First-principles data

At the PET-OMat-S (machine-learned potential) level, trigonal In$_{4}$YSc$_{3}$N$_{8}$ (P3m1) shows a c$_{44}$ of 42.51 GPa, an isotropic Poisson ratio (VRH) of 0.343, a v$_{L}$ (polycrystal) of 5.795 km/s, a S-wave velocity of the polycrystalline material of 2.833 km/s and a Θ$_{D}$ (elastic) of 378.3 K.
According to PBE+D3(BJ), Janus SnSSe (P3m1) has a c$_{44}$ of 10.87 GPa.
At the PET-OMat-S (machine-learned potential) level, SrLi2Si2 (I4/mmm) shows a c$_{44}$ of 39.73 GPa, an isotropic Poisson ratio (VRH) of 0.161, a v$_{L}$ (polycrystal) of 5.496 km/s, a S-wave velocity of the polycrystalline material of 3.495 km/s and a Θ$_{D}$ (elastic) of 412.3 K.
According to PET-OMAD-S (machine-learned potential), trigonal InGa$_{2}$SbAs$_{2}$ (P3m1) has a c$_{44}$ of 23.80 GPa, an isotropic Poisson ratio (VRH) of 0.279, a H$_{V}$ (empirical estimate) of 4.186 GPa, a v$_{L}$ (polycrystal) of 4.059 km/s, a S-wave velocity of the polycrystalline material of 2.246 km/s and a Θ$_{D}$ (elastic) of 249.9 K.
At the PET-OMat-S (machine-learned potential) level, PrCu3C2 (P6/mmm, #191) shows a c$_{44}$ of 21.18 GPa.
At the MACE-MPA-0 (machine-learned potential) level, collapsed tetragonal LaFe$_{2}$As$_{2}$ shows a c$_{44}$ of 45.40 GPa, an isotropic Poisson ratio (VRH) of 0.342, a v$_{L}$ (polycrystal) of 4.857 km/s, a S-wave velocity of the polycrystalline material of 2.380 km/s and a Θ$_{D}$ (elastic) of 306.8 K.
At the GGA-PBEsol level, rock-salt zirconium(III) nitride shows a c$_{44}$ of 124.6 GPa. As measured, it has a C44 of 138 GPa (rock salt).
At the PET-OMat-S+D3(BJ) (machine-learned potential) level, HfZrS4 (P-3m1) shows a c$_{44}$ of 14.29 GPa and an isotropic Poisson ratio (VRH) of 0.222.
According to EAM (force field), tetragonal Fe$_{2}$Pd$_{3}$ (I4/mmm) (remark: doubtful: it relaxed to a cell whose proportions differ from the given one's by over 8%) has a c$_{44}$ of 89.19 GPa and an isotropic Poisson ratio (VRH) of 0.408.
At the GFN1-xTB (tight binding) level, tetragonal Ga$_{4}$Al$_{3}$As$_{6}$P (I$\bar{4}$m2) shows a c$_{44}$ of 39.69 GPa, an isotropic Poisson ratio (VRH) of 0.283, a H$_{V}$ (empirical estimate) of 4.619 GPa, a v$_{L}$ (polycrystal) of 4.819 km/s, a S-wave velocity of the polycrystalline material of 2.649 km/s and a Θ$_{D}$ (elastic) of 309.7 K.
At the PET-OMat-S+D3(BJ) (machine-learned potential) level, tetragonal HfO$_{2}$ (hafnium(IV) oxide) (P4$_{2}$/nmc) shows a c$_{44}$ of 26.61 GPa and an isotropic Poisson ratio (VRH) of 0.330. Experimentally, HfO2 (phase not stated) has a Poisson's ratio of 0.25 (bulk value).
According to SevenNet-l3i5+D3(BJ) (machine-learned potential), trigonal CeCuGeH (P$\bar{3}$m1) (at the lattice parameters of CeCuSnH) has a c$_{44}$ of 31.92 GPa, an isotropic Poisson ratio (VRH) of 0.264, a v$_{L}$ (polycrystal) of 3.743 km/s, a S-wave velocity of the polycrystalline material of 2.119 km/s and a Θ$_{D}$ (elastic) of 271.1 K.
According to MACE-MPA-0 (machine-learned potential), Au2ZnO4 (I41/amd) has a c$_{44}$ of 13.43 GPa, an isotropic Poisson ratio (VRH) of 0.327, a v$_{L}$ (polycrystal) of 3.331 km/s, a S-wave velocity of the polycrystalline material of 1.689 km/s and a Θ$_{D}$ (elastic) of 229.9 K.
According to PET-OMat-S (machine-learned potential), tetragonal Zr$_{5}$SiN$_{8}$ (I$\bar{4}$) has a c$_{44}$ of 57.33 GPa and an isotropic Poisson ratio (VRH) of 0.378.
At the PET-OMat-S (machine-learned potential) level, trigonal Hf$_{3}$NbFe$_{8}$ (P3m1) shows a c$_{44}$ of 56.84 GPa, an isotropic Poisson ratio (VRH) of 0.262, a v$_{L}$ (polycrystal) of 4.248 km/s, a S-wave velocity of the polycrystalline material of 2.413 km/s and a Θ$_{D}$ (elastic) of 333.7 K.
At the GGA-PBEsol level, rhombohedral AlIn$_{3}$AsSb$_{3}$ (R3m) shows a c$_{44}$ of 18.17 GPa, an isotropic Poisson ratio (VRH) of 0.294, a H$_{V}$ (empirical estimate) of 3.379 GPa, a v$_{L}$ (polycrystal) of 3.784 km/s, a S-wave velocity of the polycrystalline material of 2.044 km/s and a Θ$_{D}$ (elastic) of 215.2 K.